ZrHfO4 [#166]; DFT (PBEsol); energy of formation: -3.51 eV/atom
Li2I3 [#167]; WC; energy of formation: -1.14 eV/atom
HfSnO4 [#47]; LAK (remark: doubtful: it includes the strain energy of another functional's geometry); energy of formation: -2.99 eV/atom
Ba3ZrTi2O9 [#99]; r2SCAN meta-GGA; energy of formation: -3.50 eV/atom